Compound  System  Method  Remark  ΔE_rem (minimum over sites found, any ligands supplied by the surface) [eV]
initially bare Si(100), with buckled dimers (p(2×2)), after adsorbing 5.1 F per nm²  removal of one surface atom as SiF2(g), 1.18 nm² cell  HSE06//r2SCAN+rVV10  not checked against measurements; an upper bound  4.60
hydroxylated monoclinic HfO₂(001) with 7.6 μ-OH per nm², after adsorbing 3.8 HF/nm²  removal of one surface atom as HfF4(g), 1.05 nm² cell  r2SCAN+rVV10  not checked against measurements; an upper bound  6.55
H-covered Cu(110) at a coverage of 8.4 H atoms/nm², starting from the clean surface  removal of one surface atom as Cu(g), 0.72 nm² cell  RPBE//r2SCAN+rVV10  not checked against measurements; an upper bound  3.17
initially bare RuAl(110), after adsorbing 8.0 I per nm²  removal of one surface atom as AlI3(g), 1.00 nm² cell  RPBE//r2SCAN+rVV10  not checked against measurements; an upper bound; r2SCAN+rVV10's magnetism here may be an artefact  1.06